We ran DFT-PBEsol on TaC (tantalum carbide) (Cmcm, #63) and found that its density of states within about 0.2 eV of the Fermi level is 0.273 states/eV per atom and its mean Fermi velocity is 7.135 10⁵ m/s.
When Fe3Cu2Co2 (C2/m) (on the lattice of Ru3Cu2Co2) is calculated with PBEsol+SOC, the density of states within about 0.2 eV of the Fermi level is 1.010 states/eV per atom, the largest spin moment on one atom is 2.594 μB and the largest orbital moment on one atom, in size is 0.101 μB.
We ran DFT-HSE06 on TiInBr₆ (R3̄, #148) and found that its density of states within about 0.2 eV of the Fermi level is 0.235 states/eV per atom, its shear modulus (Hill average) is 14.84 GPa, its Young's modulus (Hill average) is 35.02 GPa, its elastic constant C11 is 32.83 GPa, its elastic constant C12 is 3.26 GPa and its elastic constant C13 is 13.33 GPa.
When TiIn (P4/mmm) is calculated with DFT-PBEsol, the density of states within about 0.2 eV of the Fermi level is 1.269 states/eV per atom and the mean Fermi velocity is 2.753 10⁵ m/s.
When PtCoGeSi (P4mm, #99) is calculated with DFT-PBEsol, the density of states within about 0.2 eV of the Fermi level is 0.661 states/eV per atom, the mean Fermi velocity is 2.909 10⁵ m/s, the shear modulus (Hill average) is 46.42 GPa, the Young's modulus (Hill average) is 128.6 GPa, the elastic constant C11 is 192.4 GPa and the elastic constant C12 is 182.5 GPa.
When Ti₃Ge (Pm3̄n, #223) is calculated with DFT-HSE06, the density of states within about 0.2 eV of the Fermi level is 0.975 states/eV per atom.
When RuIr₇ (Fm3̄m, #225) is calculated with rSCAN, the density of states within about 0.2 eV of the Fermi level is 0.936 states/eV per atom.
When Mo₂Sb₃ (R3̄c, #167) is calculated with v2-sregTM, the density of states within about 0.2 eV of the Fermi level is 0.977 states/eV per atom.
When WRh₃ (I4/mmm, #139) is calculated with vdW-DF-cx, the density of states within about 0.2 eV of the Fermi level is 0.711 states/eV per atom and the energy relative to the P63/mmc structure is 47.83 meV/atom.
We ran WC on Ag₂Cu₃CoSn₂ (Pm, #6) (at 6 GPa) and found that its density of states within about 0.2 eV of the Fermi level is 0.492 states/eV per atom.
We ran DFT-PBEsol on HfTa₄Fe (C2/m, #12) and found that its density of states within about 0.2 eV of the Fermi level is 0.971 states/eV per atom, its spin polarisation near the Fermi level is -2.34 % and its largest spin moment on one atom is 0.483 μB.
When ordered MnP₀.₂₅As₀.₇₅ (Pm, #6) (+3.6% uniaxial strain along [001]) is calculated with DFT-r2SCAN, the density of states within about 0.2 eV of the Fermi level is 0.579 states/eV per atom, the spin polarisation near the Fermi level is -11.86 % and the largest spin moment on one atom is 2.437 μB.